Crystal & Theory & Remark & Result \\
\hline
H loss from cyclo[CH$_2$CHCHCH$_2$CHCHCHCH]* to the surface, giving cyclo[CH$_2$CHCHCHCHCHCHCH]* + H*, on Rh(100) & harmonic transition-state theory on RPBE//rev-vdW-DF2 & - & base-10 logarithm of the forward reaction rate constant in s⁻¹ at 200 °C 7.1; base-10 logarithm of the forward reaction rate constant in s⁻¹ at 300 °C 8.1; base-10 logarithm of the forward reaction rate constant in s⁻¹ at 400 °C 8.8; log10(k$_{rev}$/s⁻¹) at 300 °C, per site at unit coverages 3.1; reactive sticking coefficient at 300 °C (log10) 0.0 \\
surface reaction N$_2$H$_4$(ads) + F(ads) → NH$_2$NH(ads) + HF(ads) on Ir(100) & harmonic transition-state theory on optB88-vdW//rev-vdW-DF2 & the same calculation in rev-vdW-DF2 missed its lab check on barriers; a lower minimum lies just before the saddle & log10 of the forward rate constant in s⁻¹ at 200 °C, per site at unit coverages 12.5; log10 of the forward rate constant in s⁻¹ at 300 °C, per site at unit coverages 12.9; log10 of the forward rate constant in s⁻¹ at 400 °C, per site at unit coverages 13.1 \\